First-principles data

compound, system, theory, remark, core-level Cl 2p3/2 binding-energy shift (relative to Cl bonded to Si in gaseous Si2Cl6) [eV]
am-InGaZnO4 with a surface OH concentration of 6.9 per nm², "Cl atom (bonded to Si, and to Zn of the surface) of intact adsorbed Si2Cl6, θ = 0.86 nm⁻²", PBEsol ΔSCF on r²SCAN+rVV10 geometries, "not checked against measurements; one small patch, and a learned potential made the glass; the surface is metastable, as it has a lower form; at best metastable, as a reacted form is lower; a bond of the surface opens", -2.75